Simulation summary

Task: estimate the DFT-r2SCAN result for Ti4GeB4N (P-6m2).
Answer: D_calc 5.21 g cm⁻³, signed distance to the hull of all other phases (positive above) 63 meV atom⁻¹, cohesive energy 6.35 eV atom⁻¹ and DOS at the Fermi level 0.43 per eV per atom

Q: What does DFT-r2SCAN give for cubic PtSi2 (Fm-3m)?
A: The D_calc is 8.71 g cm⁻³, the signed distance to the hull of all other phases (positive above) is 34 meV atom⁻¹, the cohesive energy is 5.42 eV atom⁻¹ and the DOS at the Fermi level is 0.25 per eV per atom.

Task: estimate the DFT-r2SCAN result for monoclinic YAgO2 (P2_1/c).
Answer: D_calc 6.55 g cm⁻³, signed distance to the hull of all other phases (positive above) 78 meV atom⁻¹ and cohesive energy 5.57 eV atom⁻¹

Task: estimate the DFT-PBEsol result for orthorhombic LiNb3 (Cmme).
Answer: D_calc 6.68 g cm⁻³, signed distance to the hull of all other phases (positive above) 49 meV atom⁻¹ and DOS at the Fermi level 1.11 per eV per atom

Task: estimate the r²SCAN+rVV10 result for Sr2LaY2Se4I2 (I4mm).
Answer: D_calc 5.24 g cm⁻³, signed distance to the hull of all other phases (positive above) 106 meV atom⁻¹, cohesive energy 4.79 eV atom⁻¹ and DOS at the Fermi level 0.33 per eV per atom

Task: estimate the DFT-PBEsol result for C15 LaMg2.
Answer: D_calc 3.80 g cm⁻³, signed distance to the hull of all other phases (positive above) 10 meV atom⁻¹ and DOS at the Fermi level 0.89 per eV per atom
In the lab, it shows a density of 3.677 g/cm³.

Task: estimate the DFT-r2SCAN result for kesterite Cu2ZnGeS4.
Answer: D_calc 4.41 g cm⁻³, signed distance to the hull of all other phases (positive above) -6 meV atom⁻¹ and cohesive energy 3.69 eV atom⁻¹
Experimentally, Cu2ZnGeS4 (orthorhombic wurtz-stannite, Pmn21) has a density of 4.37 g/cm³ (observed).

Task: estimate the r²SCAN+rVV10 result for tetragonal Na3PS4.
Answer: D_calc 2.28 g cm⁻³, signed distance to the hull of all other phases (positive above) -51 meV atom⁻¹ and cohesive energy 3.47 eV atom⁻¹
Measurements on Na3PS4 (cubic, I-43m) find a density of 2.2 g/cm³ (approximate value).